DFT results

zinc-blende GaAs in F-43m, C on As's site next to a vacancy of Ga, net spin 1 μB at charge -1 and 2 μB at charge -2, in a metastable form at charge -1 | HISS (remark: may be a broken-symmetry spin state; the pair isn't bound at some charges; from an extrapolated curve; such values missed their lab check) | relaxation energy (charge -1, from the geometry of charge -2): 0.28 eV | Huang Rhys factor (charge -1, from the geometry of charge -2): 23